1. Bi2PdO4 [P4/ncc, tetragonal], (001) face, outermost layer PdO4, subsurface 4 Bi: DFT-r2SCAN half the trace of the surface stress tensor (tensile positive) 0.8 N/m
2. YRhSi [Pnma], (100) surface, ending in half a plane of Y over Rh: DFT-r2SCAN half the trace of the surface stress tensor (tensile positive) 1.9 N/m